Simulation summary

ωB97M-V without VV10//ωB97X-D3(BJ) predicts that gaseous RuCpH (name: (cyclopentadienyl)hydridoruthenium) has an electric dipole moment of 2.23 D.
rev-vdW-DF2 on r2SCAN+rVV10 geometries predicts that a single H2O molecule on suspended graphene with a one-ring hexavacancy whose 6 edge carbons are substituted by oxygen (remark: r2SCAN+rVV10 missed its lab check on the few such cases measured) has an adsorption energy at the physisorption minimum (negative for binding) of -0.280 eV.